We ran rVV10+SOC on the cadmium cobalt oxide CdCo₂O₃ (P3m1, trigonal) (remark: not the ground state) and found that its near-Fermi-level density of states (DOS, window half-width ≈ 0.2 eV) is 0.786 states/eV per atom, its maximum site-projected spin moment is 2.460 μB and its largest single-atom μ_orb (magnitude) is 0.136 μB.
We ran PET-MAD-S 1.6 (machine-learned potential) on the cesium sodium antimonide CsNa₂Sb (R3̄m, rhombohedral) and found that its lowest optical-branch frequency at the BZ center (negative for an imaginary mode) is 46.35 cm-1.
When TiWS₂Te₂ (P6̄m2, hexagonal) (-1% [112̄0] uniaxial strain) is calculated with DFT (r2SCAN), the computed bandgap is 0.00 eV.
We ran hybrid DFT (HSE06) on intermetallic WMoIrPt (Pmmm, orthorhombic) and found that its computed bandgap is 0.00 eV.
When PSe₂ (C2, monoclinic) is calculated with MACE-MPA-0+D3(BJ) (machine-learned potential) (remark: doubtful; without LO-TO splitting), the maximum zone-center phonon frequency (no LO-TO splitting) is 301 cm-1.
We ran DFT (r2SCAN) on the zirconium indium nitride Zr₃InN (Pm3̄m, cubic) and found that its D_calc is 7.291 g/cm^3, its mean nearest-neighbour distance is 2.441 angstrom, its unit-cell edge length a is 4.509 angstrom and its average nearest-neighbor distance at the 2-coordinate Zr site is 2.254 angstrom.
We ran hybrid DFT (HSE06) on the magnesium lanthanum zirconium oxide MgLa₂ZrO₆ (C2/m, monoclinic) and found that its computed minimum direct energy gap is 5.792 eV.
We ran DFT (r2SCAN) on Al₅C₃N (P6₃mc, hexagonal) (biaxially strained by -2% in the (0001) plane) and found that its strain component in the direction normal to (0001) is 0.635 %.
When the tungsten nitride WN (Pnma, orthorhombic) is calculated with TPSS, the near-Fermi-level density of states (DOS, window half-width ≈ 0.2 eV) is 0.414 states/eV per atom and the energy per atom referenced to the Cm structure is 106.0 meV per atom.
When Zr2NbRh (P4/mmm) is calculated with MACE-MPA-0 (machine-learned potential), the V/N is 19.1 Å^3/atom.
When Ba₂N₂Cl (C2/c, monoclinic) is calculated with BEEF-vdW, the V/N is 24.6 Å^3/atom.
We ran DFT (PBEsol) on Ba2CaScSb2 (P-4m2) and found that its incompressibility is 32 GPa.
We ran DFT (PBEsol) on Na₂Cu₂SSe (Amm2, orthorhombic) (remark: without LO-TO splitting) and found that its maximum zone-center phonon frequency (no LO-TO splitting) is 427 cm-1.
When BaAlBSnO₆ (R3, rhombohedral) is calculated with DFT (r2SCAN), the electron effective mass is 0.48 m_e.
We ran r2SCAN+SOC on Au₃GeS₄ (I4̄2m, tetragonal) and found that its near-Fermi-level density of states (DOS, window half-width ≈ 0.2 eV) is 0.550 states/eV per atom.
We ran hybrid DFT (HSE06) on Mg4Se3O (P-43m) (on the lattice of Mg4Te3O) (remark: without LO-TO splitting) and found that its maximum zone-center phonon frequency (no LO-TO splitting) is 305 cm-1.